First-principles data

tetragonal Co3 Sc2 Zr1 [P4/mmm, tetragonal] by PBEsol => magnetic moment 0.19 μB per atom
tetragonal Fe1 Nb2 Ta2 [I4/mmm, tetragonal] by r2SCAN => magnetic moment 0.14 μB per atom
rhombohedral Ni1 Pd1 [R-3m, rhombohedral] by r2SCAN+rVV10 => magnetic moment 0.59 μB per atom
tetragonal C1 Mn2 [I4/mcm, tetragonal] by r2SCAN => magnetic moment 1.68 μB per atom